First-principles data

A Cl atom occupying an O lattice site in pyrite-type tin(IV) oxide was studied in r2SCAN with HSE06 band edges, where its ε(+1/0) − Ev equals 2.56 eV and its Ec − ε(+1/0) equals 0.01 eV. Measurements on SnO2 (rutile, P42/mnm) find a defect level below the conduction band of 0.12 eV (for Cl, donor).
Within r2SCAN, a (001)-oriented surface of tetragonal strontium iron molybdenum oxide (Sr2FeMoO6) in #87 (FeMoO4-terminated, with Sr2O2 beneath) is found to have a vacuum work function of 4.02 eV.
A Cs vacancy in orthorhombic NH4CsF2 in #62 (at the chemical potentials of the host's decomposition phases) was studied in r2SCAN with HSE06 band edges (remark: further charges may be stable), where its formation energy in the -1 charge state with the Fermi level at the valence band maximum equals 5.61 eV.
A (-121)-oriented surface of triclinic Ba13Bi11O36 in #2 (terminated by Ba10O9 (out of Ba12O10), with O beneath) was studied in r2SCAN, where its vacuum work function equals 2.57 eV.
A Se vacancy in tetragonal zinc selenogallate (ZnGa2Se4) in #111 (at the allowed chemical potentials that minimize its formation energy) was studied in r2SCAN with HSE06 band edges (remark: further charges may be stable), where its defect formation enthalpy with the Fermi energy at midgap equals 1.95 eV.
Within r2SCAN with HSE06 band edges, a Ta-on-Ga antisite defect in wolframite-type gallium orthotantalate (at the allowed chemical potentials that minimize its formation energy) is found to have a defect formation enthalpy with the Fermi energy at midgap of -1.85 eV.
Within r2SCAN, a (112)-oriented surface of tetragonal SrIr2GaSi in #129 (Si-terminated, with Ir beneath) is found to have a vacuum work function of 3.72 eV.
Within r2SCAN with HSE06 band edges, a K vacancy in orthorhombic potassium beryllium phosphate (KBePO4) in #33 (remark: further charges may be stable) is found to have an ε(0/-1) − Ev of 1.71 eV and an Ec − ε(0/-1) of 5.50 eV.
A Zr atom occupying a Nd lattice site in double perovskite Sr2NdTaO6 was studied in r2SCAN with HSE06 band edges (remark: further charges may be stable), where its number of unpaired non-4f electrons (q = +1) equals 0.00 and its number of unpaired non-4f electrons (q = 0) equals 1.
Within r2SCAN with HSE06 band edges, Ga vacancy in Ca5Ga2As6 in Pbam (in the growth that favours it most) (remark: further charges may be stable) is found to have a formation energy in the -3 charge state with the Fermi level at the valence band maximum of 2.85 eV.
Within r2SCAN, a (10-11)-oriented surface of rhombohedral silver indium disulfide (AgInS2) in #166 (terminated by half a layer of Ag, with S beneath, from the bulk band edges) is found to have a conduction band minimum below the vacuum level of 5.29 eV.
A random substitutional alloy of Al0.75Mo0.25P in #216 was studied in r2SCAN, where its mean atomic volume equals 20.4 Å3/atom.